Compound & Symmetry & Case & Method & Remark & Result \\
\hline
Sr$_3$HfV$_2$O$_9$ & P$\bar{3}$m1, #164 & double counting: following, bands: r2scan, kelvin: 600 & r²SCAN+DMFT at 600 K & with mostly assumed scattering & κ$_e$(600 K) from paramagnetic DMFT 3.2 W/m·K \\
ScCo$_2$Sn & Fm$\bar{3}$m, #225 & double counting: fixed, bands: r2scan, kelvin: 600 & r²SCAN+DMFT at 600 K with a fixed double counting & with mostly assumed scattering & κ$_e$(600 K) from paramagnetic DMFT 10.9 W/m·K \\
Fe$_3$CoSi$_4$ & P2$_1$, #4 & double counting: fixed, bands: r2scan, kelvin: 600 & r²SCAN+DMFT at 600 K with a fixed double counting & with mostly assumed scattering & κ$_e$(600 K) from paramagnetic DMFT 3.6 W/m·K \\
La$_2$Fe$_2$Si$_2$N & C2/m, #12 & - & r²SCAN+DMFT at 600 K with a fixed double counting & with mostly assumed scattering & κ$_e$(600 K) from paramagnetic DMFT 10.7 W/m·K \\
Cu$_3$NiO$_6$ & Cmmm, #65 & - & r²SCAN+DMFT at 600 K & with mostly assumed scattering & κ$_e$(600 K) from paramagnetic DMFT 16.0 W/m·K; DMFT power factor in the paramagnetic state at 600 K 0.1 μW/(cm K²) \\
zinc-blende CoN & - & - & r²SCAN+DMFT at 600 K & with mostly assumed scattering & κ$_e$(600 K) from paramagnetic DMFT 83.6 W/m·K \\
HfMnB$_4$ & Cmmm, #65 & - & r²SCAN+DMFT at 600 K with a fixed double counting & with mostly assumed scattering & κ$_e$(600 K) from paramagnetic DMFT 27.2 W/m·K \\
Na2Ni2Co3AlO12 & C2/m & double counting: fixed, bands: r2scan, kelvin: 600 & r²SCAN+DMFT at 600 K with a fixed double counting & with mostly assumed scattering & κ$_e$(600 K) from paramagnetic DMFT 1.3 W/m·K \\
Ru2VO6 & P42/mnm & u: 5.3, j: 0.67, double counting: following, bands: r2scan, kelvin: 600 & r²SCAN+DMFT at 600 K with U = 5.3 eV and J = 0.67 eV & with mostly assumed scattering & κ$_e$(600 K) from paramagnetic DMFT 8.0 W/m·K \\